Calculated properties

SrCa₅O₆ [C2/m, no. 12]
functional: HSE06+BSE
BSE refractive index at 589 nm: 1.981

Sc₄InSnC₂ [P6̄m2, no. 187]
functional: mBEEF
DOS within ~0.4 eV of EF: 0.346 states/eV per atom

(112̄0)-oriented Li₂Ba₂PSb surface [P6̄m2, no. 187], 9.4 Å thick film
functional: PBEsol
electron affinity: 2.27 eV

BaSc₂Te₄ [Cmcm, no. 63], Zr_Sc center, site fraction 1/8
functional: PET-OMAD-S+D3(BJ) (machine-learned potential)
energy of substitution: 1.07 eV

FeCo3Pd2 [P-3m1], (10-10) surface, 9.1 Å film
functional: r2SCAN
net magnetic moment μ: 1.56 μB/atom

Y5Te [P4/mmm], (110) surface, 13.4 Å film
functional: N12
DOS within ~0.2 eV of EF: 1.544 states/eV per atom

ScPdGa₄ [P2₁/m, no. 11], Ge_Ga center (5-fold site), site fraction 1/16
functional: r2SCAN
energy of substitution: 0.56 eV

(100)-oriented HgP₂ surface [Pna2₁, no. 33], 9.8 Å thick film
functional: HISS
electron affinity: 3.27 eV

(110)-oriented PbBiO₂Cl surface [Cmcm, no. 63], 15.3 Å thick film
functional: OFR2
electron affinity: 2.95 eV

hexagonal MoTe₂, Al_Mo center, site fraction 1/8
functional: r2SCAN
remark: doubtful: the moment doesn't fit the electron count, so bands are partly filled on this k-mesh
theoretical E_LUMO − E_HOMO: 0.000 eV

(010)-oriented TaVGe surface [Pnma, no. 62], 5.1 Å thick film
functional: MACE-MPA-0 (machine-learned potential)
surface energy γ: 2.23 J/m²

In₄GaAlN₆ [P3, no. 143], V_In (q = 0) center (site 1 of 2), supercell of 36 atoms
functional: r2SCAN
mean outward displacement of first-shell atoms from the defect site: 0.104 Å
largest displacement of a host atom: 0.253 Å

WMoGe2Si2 [P4/mmm], neutral Si-on-Mo antisite, 24-atom cell
functional: LDA
DOS within ~0.4 eV of EF: 0.318 states/eV per atom

TiNb2B2 [P4/mbm]
functional: PBEsol+DMFT
long-time d-shell moment in the paramagnet (maximum over sites): 0.166 μ_B
maximum instantaneous local moment of a d shell: 1.698 μ_B
quasiparticle mass renormalisation: 1.123

Nb₄Mo₃Cr [P4/mmm, no. 123]
functional: MACE-MPA-0 (machine-learned potential)
remark: without LO-TO splitting
top zone-centre optical mode: 253 1/cm

Rb2Al2SeS3 [Pm]
functional: HSE06
mean atomic volume: 33.3 Å³/atom

wurtzite GaN, Cl_N center, doped with 5.56% chlorine
functional: r2SCAN
theoretical largest gap near EF: 1.900 eV
theoretical E_LUMO − E_HOMO: 0.000 eV
observed: undoped GaN (2H, P63mc): band gap = 3.39 eV (300 K)

(010)-oriented Tl₂Cu₂ZrS₄ surface [C2/m, no. 12], 5.6 Å thick film
functional: LDA
remark: doubtful: it includes the strain energy of another functional's geometry
surface energy γ: 0.67 J/m²

(001)-oriented Al₂VO₅ surface [Cmcm, no. 63], 4.8 Å thick film
functional: PBEsol
surface energy γ: 1.67 J/m²

PtNi₃ [R3̄m, no. 166]
functional: HSE06
remark: doubtful: it includes the strain energy of another functional's geometry
formation enthalpy: -0.17 eV/atom

Ta5Nb6Pd [Immm]
functional: PBEsol
remark: doubtful: it relaxed to a cell whose proportions differ from the given one's by over 8%
DOS within ~0.4 eV of EF: 1.016 states/eV per atom

Cs4Au3Ag [Pmm2], neutral Cs vacancy (next to 7 Au), 32-atom cell
functional: r2SCANh
remark: doubtful
net magnetic moment of the simulation cell (spin only): 1 μ_B

Ti2Co3Si [P63/mmc]
functional: optB88-vdW
DOS within ~0.4 eV of EF: 1.061 states/eV per atom

D019 Ti₃In [P6₃/mmc, no. 194], Ca_In center, site fraction 1/6
functional: SevenNet-0 (machine-learned potential)
energy of substitution: 2.60 eV